DFT results

## WPt8 [No. 139], palladium incorporated on the platinum sublattice (next to 10 Pt and 2 W), 1 out of 24
SevenNet-l3i5 (machine-learned potential) results
substitution energy: 0.0 eV

## Pb3Sn2S4Se [C2], Ge substituting for Pb (site 3 of 3), 1 in 15
DFT-HSE06 results
remark: doubtful: it includes the strain energy of another functional's geometry
substitution energy: 0.8 eV